Task: estimate the LDA result for cubic AgSe [F$\bar{4}$3m, cubic].
Answer: cell volume per atom 24.1 Å³/atom